Computed values

At the HISS level, the Te-B pair (Te_Si–B_Si) in diamond cubic silicon in Fd-3m (μ_tot(q = +1) = 0 μB, μ_tot(q = 0) = 1 μB) (remark: depends on the cell's size; such barriers missed their lab check, and real ones can be far lower) shows a Marcus barrier for electron capture in charge state +1 of 0.04 eV. At the r2SCAN level, the vacancy-Ge pair (Vac_N–Ge_Al) in wurtzite aluminum nitride (overall spin moment 0 μB when the defect charge is 0, 1 μB when it is -1, metastable arrangement when it is 0) (remark: one charge is never the lowest (negative U); such barriers missed their lab check, and real ones can be far lower) shows a Marcus barrier for electron capture in charge state 0 of 0.00 eV.